DFT results

Task: estimate the DFT (r2SCAN) result for Ag2 Ga1 Mn1 Te4 [Pmn2$_{1}$].
Answer: net magnetization 0.00 Bohr magnetons per atom

Task: estimate the r2SCAN, static, by perturbation theory result for CsIO3 [R3m].
Answer: zero-frequency second-order non-linear optical coefficient d of the powder 5.74 pm/V and largest zero-frequency second-harmonic coefficient d for co-polarized fields 7.77 pm/V

Task: estimate the r2SCANh result for Hg1 O6 Ra2 W1 [R$\bar{3}$].
Answer: net magnetization 0.00 Bohr magnetons per atom

Q: What does DFT (r2SCAN) give for Mn2CoZn2 [I4/mmm]?
A: The heat of formation is -0.16 eV/atom.

Q: What does DFT (r2SCAN) give for Al2 B2 Li1 [R$\bar{3}$m]?
A: The atomic volume is 11.9 Å^3/atom.

Task: estimate the DFT (r2SCAN) result for Pd1 Sb2 Ti5 [P$\bar{4}$m2].
Answer: atomic volume 17.3 Å^3/atom

Task: estimate the DFT (r2SCAN) result for Ni1 Pd1 Ti2 [Pmmn].
Answer: atomic volume 14.4 Å^3/atom

Task: estimate the hybrid DFT (HSE06) result for Li4GeO4 [C2].
Answer: theoretical bandgap 6.09 eV

Q: What does DFT (r2SCAN) give for ordered Na$_{0.2}$Li$_{0.8}$F [R$\bar{3}$m]?
A: The net magnetization is 0.00 Bohr magnetons per atom.

Task: estimate the DFT (r2SCAN) result for barium hexafluorosilicate (BaSiF$_{6}$) [R$\bar{3}$m].
Answer: ion-clamped dielectric constant (r²SCAN) 2.16

Q: What does DFT (r2SCAN) give for dipotassium ditelluride (KTe) [P6$_{3}$/mmc]?
A: The heat of formation is -1.02 eV/atom.

Task: estimate the hybrid DFT (HSE06) result for BaThCl6 [P42/m].
Answer: theoretical E$_{g}$^dir 6.07 eV

Q: What does DFT (r2SCAN) give for Bi1 Na5 O5 [C2/m]?
A: The heat of formation is -1.51 eV/atom.

Task: estimate the DFT (r2SCAN) result for Ba4 I2 O3 [Ibam].
Answer: heat of formation -2.63 eV/atom

Task: estimate the hybrid DFT (HSE06) result for Mg1 S3 Te1 Zn3 [Cm].
Answer: theoretical E$_{g}$^dir 2.89 eV

Task: estimate the DFT (r2SCAN) result for Ni9 Si4 Th1 [Ima2].
Answer: heat of formation -0.53 eV/atom